Within DFT-r2SCAN, Y₃Cu₂(010) surface (#65) (outermost layer half a plane of Y, subsurface Y and Cu) is found to have a half the trace of the surface stress tensor (tensile positive) of 1.1 N/m.